Calculated properties

TaWMo₂Ge₄Si₄ (space group Imm2, orthorhombic)
functional: PET-OMAD-S (machine-learned potential)
B_0: 183 GPa